Calculated properties

formula & case & theory & remark & result \\
\hline
N-incorporated SiO$_{2}$ on the polar surfaces of 4H-SiC & Si atom (bonded to 1 H at 1.71 Å and 3 C at 1.83 to 1.85 Å; bonded to the added H; 0.9 Å into the 4H-SiC from the interface at the Si face (0001) of 4H-SiC) at an O vacancy with added H (charge +1; 0.8 Å into the amorphous SiO2 from the interface at the Si face (0001) of 4H-SiC) in a stack & r2SCAN ΔSCF on HSE06 geometries & atoms' shifts narrowly missed their lab check; one small model of the interface; a lower structure may be missing; the frozen core made Si's shifts 12% too large in test molecules & ΔBE (Si 2p, same atom, with defect minus without) 0.78 eV \\
SiO$_{2}$ on (001) silicon (model 3) & Si atom (bonded to 4 Si at 2.43 to 2.51 Å; 1.8 Å from the defect's centre; 3.4 Å into the Si from the interface) at a Si vacancy with added H (charge 0; spin moment 1 μB; 3.0 Å into the Si from the interface) in a stack & PBEsol ΔSCF on HSE06 geometries & atoms' shifts narrowly missed their lab check; one small model of the interface; the mean of any spin-split line; atoms move off their sites; the frozen core made Si's shifts 12% too large in test molecules & Si 2p CLS vs. the average BE inside defect-free Si 0.17 eV \\